Simulation summary

HfGeTe4 (Cmc2_1)
functional: derived from G₀W₀@r2SCAN (with r2SCAN's spin-orbit coupling added)
theoretical distance of the quasiparticle gap (G₀W₀ with SOC) from 0.95 eV: 0.21 eV